InGaZnO$_{4}$ (amorphous), In atom (bonded to 5 O; 3.36 Å from the defect) at interstitial H (charge +1; as a hydroxyl; nearest metals Ga at 2.3 Å, Zn at 2.5 Å, Zn at 2.5 Å, In at 2.6 Å and Zn at 2.7 Å) by LAK on r2SCAN geometries (remark: such values missed their lab check, which had only other elements; a learned potential made the glass) => quadrupole coupling constant C_Q of ¹¹⁵In 229 MHz